Computed values

[transition-state theory on r²SCAN+rVV10] amorphous Si3N4 with surface densities of 4.3 NH2 and 4.3 NH per nm², hydridodimethylaluminium adsorbed, 1.16 nm² supercell (remark: not checked against measurements; one patch of a glass that a learned potential made; the slab has a lower form): Arrhenius activation energy of molecular desorption (250 °C) = 1.75 eV, log10 of the prefactor of molecular desorption in s⁻¹ (250 °C) = 18.8, log10 of the rate constant of molecular desorption in s⁻¹ (150 °C) = -2.0, log10 of the rate constant of molecular desorption in s⁻¹ (250 °C) = 2.0, log10 of the rate constant of molecular desorption in s⁻¹ (350 °C) = 4.7, log10 of the rate constant of molecular desorption in s⁻¹ (450 °C) = 6.6
[transition-state theory on ωB97M-V//r²SCAN+rVV10] dried amorphous SiO2, with strained, exposed Si and 1.4 free OH per nm², AsH3 adsorbed, 1.45 nm² cell (remark: not checked against measurements; one patch of a glass that a learned potential made; the slab has a lower form): Arrhenius activation energy of molecular desorption (250 °C) = 0.23 eV, log10 of the rate constant of molecular desorption in s⁻¹ (150 °C) = 12.3, log10 of the rate constant of molecular desorption in s⁻¹ (250 °C) = 12.9
[transition-state theory on r²SCAN+rVV10] amorphous HfO2 with 6.7×10¹⁴ OH/cm², tricarbonyl(trimethylenemethane)ruthenium adsorbed on a full inhibitor layer of bis(dimethylamino)dimethylsilane (bound by SiMe2(NMe2)2 + H* → SiC4H12N* + C2H7N; 1.7 per nm²), less one molecule per cell,, 1.19 nm² supercell (remark: not checked against measurements; one patch of a glass that a learned potential made; with estimated vibrations): Arrhenius activation energy of molecular desorption (250 °C) = 0.90 eV, log10 of the prefactor of molecular desorption in s⁻¹ (250 °C) = 17.1, log10 of the rate constant of molecular desorption in s⁻¹ (150 °C) = 6.3, log10 of the rate constant of molecular desorption in s⁻¹ (250 °C) = 8.4, log10 of the rate constant of molecular desorption in s⁻¹ (350 °C) = 9.8
[transition-state theory on rev-vdW-DF2//r²SCAN+rVV10] F-terminated amorphous Al2O3 (7.2 F nm⁻²), aniline adsorbed, 1.11 nm² supercell (remark: not checked against measurements; includes a rearrangement of the surface; one patch of a glass that a learned potential made; the slab has a lower form): Arrhenius activation energy of molecular desorption (250 °C) = 1.73 eV, log10 of the rate constant of molecular desorption in s⁻¹ (150 °C) = -2.4, log10 of the rate constant of molecular desorption in s⁻¹ (250 °C) = 1.5, log10 of the rate constant of molecular desorption in s⁻¹ (350 °C) = 4.2, log10 of the rate constant of molecular desorption in s⁻¹ (450 °C) = 6.1
[transition-state theory on optB88-vdW//r²SCAN+rVV10] amorphous TiO2 with 4.1×10¹⁴ OH/cm², bis(ethylcyclopentadienyl)ruthenium adsorbed on a full inhibitor layer of ethanol (bound by EtOH + OH* → C2H5O* + H2O; 4.1 per nm²), less one molecule per cell,, 1.46 nm² supercell (remark: not checked against measurements; one patch of a glass that a learned potential made; with estimated vibrations): Arrhenius activation energy of molecular desorption (250 °C) = 0.90 eV, log10 of the rate constant of molecular desorption in s⁻¹ (150 °C) = 7.5, log10 of the rate constant of molecular desorption in s⁻¹ (250 °C) = 9.6, log10 of the rate constant of molecular desorption in s⁻¹ (350 °C) = 11.0
[transition-state theory on rev-vdW-DF2//r²SCAN+rVV10] bare Mo(110), MoO2Cl2 adsorbed on a full inhibitor layer of acetic acid (bound by AcOH → C2H3O* + O* + ½ H2; 3.9 per nm²), less one molecule per cell,, 1.54 nm² cell (remark: not checked against measurements; with estimated vibrations): Arrhenius activation energy of molecular desorption (400 °C) = 2.14 eV, log10 of the rate constant of molecular desorption in s⁻¹ (250 °C) = -2.5, log10 of the rate constant of molecular desorption in s⁻¹ (400 °C) = 2.2, log10 of the rate constant of molecular desorption in s⁻¹ (550 °C) = 5.1
[transition-state theory on r²SCAN+rVV10] bare Ru(0001), tetrakis(dimethylamido)hafnium adsorbed on a full inhibitor layer of HCOOH (bound by HCOOH → CHO2* + ½ H2; 7.6 per nm²), less one molecule per cell,, 1.57 nm² cell (remark: not checked against measurements; with estimated vibrations): Arrhenius activation energy of molecular desorption (250 °C) = 0.84 eV, log10 of the prefactor of molecular desorption in s⁻¹ (250 °C) = 19.1, log10 of the rate constant of molecular desorption in s⁻¹ (150 °C) = 9.0, log10 of the rate constant of molecular desorption in s⁻¹ (250 °C) = 11.0, log10 of the rate constant of molecular desorption in s⁻¹ (350 °C) = 12.3
[transition-state theory on r²SCAN+rVV10] bare W(110) surface, pentakis(dimethylamido)tantalum adsorbed on a full inhibitor layer of (dimethylamino)trimethylsilane (bound by SiMe3(NMe2) → SiC5H14N* + ½ H2; 2.0 per nm²), less one molecule per cell,, 1.48 nm² supercell (remark: not checked against measurements; its electronic state is in doubt; with estimated vibrations): Arrhenius activation energy of molecular desorption (250 °C) = 1.22 eV, log10 of the prefactor of molecular desorption in s⁻¹ (250 °C) = 19.6, log10 of the rate constant of molecular desorption in s⁻¹ (150 °C) = 5.1, log10 of the rate constant of molecular desorption in s⁻¹ (250 °C) = 7.9, log10 of the rate constant of molecular desorption in s⁻¹ (350 °C) = 9.8